Within WC, Pt6Al2B in Fm-3m is found to have a density of states within about 0.2 eV of the Fermi energy of 0.471 states/eV per atom.
Within r2SCAN, Mg5SSe4 in I4/mmm (+0.75% biaxial strain in the (001) plane) is found to have a strain energy of 0.980 meV/atom and a mean biaxial stress (tension positive) of 1.030 GPa.
MgSn5Te6 in C2/m was studied in PET-OMat-S (machine-learned potential), where its Voigt–Reuss–Hill shear modulus equals 20.41 GPa, its E_VRH equals 52.07 GPa, its νH equals 0.276, its polycrystalline P-wave velocity equals 3.318 km/s, its transverse wave speed cT in a polycrystalline solid equals 1.846 km/s and its elastic Debye temperature θD equals 192.9 K.
Within PBEsol, VNb2 intermetallic in I4/mmm is found to have a B0 of 183 GPa.